Calculated properties

When Be at the Ga position next to Be at the Ga position (Be$_{Ga}$–Be$_{Ga}$) in gallium mononitride (GaN) (charge -1, spin 1/2, about Cs symmetry, nucleus: Be with 3 N at 1.70 to 1.72 Å, part of the defect, 2.71 Å from the atom with the most spin) is calculated with hybrid DFT (HSE06), the smallest in absolute value of the three ⁹Be principal hyperfine couplings is 0.08 MHz, the middle in absolute value of the three ⁹Be principal hyperfine couplings is 1.89 MHz and the principal ⁹Be hyperfine coupling largest in magnitude is 1.91 MHz.

When a substitutional Be impurity next to a substitutional Be impurity (Be$_{C}$–Be$_{C}$) in cubic diamond (carbon) (charge +1, spin 1/2, about Cs symmetry, nucleus: Be with 6 C at 1.60 to 1.97 Å and 1 Be at 1.84 Å, part of the defect, 3.22 Å from the atom with the most spin) is calculated with hybrid DFT (HSE06), the smallest in absolute value of the three ⁹Be principal hyperfine couplings is 0.82 MHz, the middle in absolute value of the three ⁹Be principal hyperfine couplings is 1.69 MHz and the principal ⁹Be hyperfine coupling largest in magnitude is -1.93 MHz.